crystalline NiRh electrode on ZrO$_{2}$, interfacial oxygen 4.5 nm⁻²
functional: r²SCAN with HSE06 band edges
remark: a learned potential made the glass; doubtful
Φ$_{Bp}$: 2.623 eV

crystalline BeCr electrode on Al$_{2}$O$_{3}$, interfacial oxygen 2 nm⁻²
functional: r²SCAN with HSE06 band edges
remark: a learned potential made the glass; doubtful
Φ$_{Bp}$: 4.288 eV

largely disordered Ni$_{3}$Zr electrode on ZrO$_{2}$, interfacial oxygen 2 nm⁻²
functional: r²SCAN with HSE06 band edges
remark: a learned potential made the glass; doubtful
Φ$_{Bp}$: 4.019 eV

Al$_{3}$Cd electrode on ZrO$_{2}$
functional: r²SCAN with HSE06 band edges
remark: a learned potential made the glass; doubtful
Φ$_{Bp}$: 4.297 eV

Al$_{0.9}$Ca$_{0.1}$O$_{1.45}$/GaN interface
functional: r²SCAN with hybrid band edges
remark: a learned potential made the glass
VBM of GaN relative to Al$_{0.9}$Ca$_{0.1}$O$_{1.45}$: 1.694 eV

W$_{3}$Mo electrode on SiO$_{2}$
functional: r²SCAN with HSE06 band edges
remark: a learned potential made the glass; doubtful
Φ$_{Bp}$: 5.105 eV

CaSr on amorphous ZrO2
functional: r²SCAN with HSE06 band edges
remark: a learned potential made the glass; doubtful
Φ$_{Bp}$: 4.369 eV

largely disordered MoSr electrode on HfSiO$_{4}$, interfacial oxygen 2 nm⁻²
functional: r²SCAN with HSE06 band edges
remark: a learned potential made the glass; doubtful
Φ$_{Bp}$: 5.21 eV

crystalline TaWN$_{2}$ electrode on HfSiO$_{4}$, interfacial oxygen 4.5 nm⁻²
functional: r²SCAN with HSE06 band edges
remark: a learned potential made the glass; doubtful
Φ$_{Bp}$: 3.75 eV

largely disordered CdCu electrode on HfO$_{2}$
functional: r²SCAN with HSE06 band edges
remark: a learned potential made the glass; doubtful
Φ$_{Bp}$: 3.949 eV

AlCd electrode on HfO$_{2}$
functional: r²SCAN with HSE06 band edges
remark: a learned potential made the glass; doubtful
Φ$_{Bp}$: 4.414 eV

Ta$_{3}$Co electrode on ZrO$_{2}$
functional: r²SCAN with HSE06 band edges
remark: a learned potential made the glass; doubtful
Φ$_{Bp}$: 3.899 eV